Computed values

## Ca2Rh3P3 (space group Immm)
r²SCAN results
L* (CIELAB colour): 76
redness (a*): 4
yellowness (b*): 2
chroma C*: 4

## TaNbW14 (space group Cmmm)
r²SCAN results
L* (CIELAB colour): 79
redness (a*): 1
yellowness (b*): 3
chroma C*: 3

## LaSn2Sb2 (space group Cmcm)
r2SCAN+rVV10 results
L* (CIELAB colour): 83
redness (a*): -1
yellowness (b*): 0.00
chroma C*: 1

## BaNbAs (space group P4/nmm)
r2SCAN+rVV10 results
L* (CIELAB colour): 67
redness (a*): -1
yellowness (b*): -6
chroma C*: 6